First-principles data

## LiH3O2 [C2/m], Va_H (q = 0) defect (site 1 of 2), 48 atoms/cell
HSE06+D3 results
remark: doubtful: two programs disagree under rVV10
maximum site-projected spin moment: 0.600 μ_B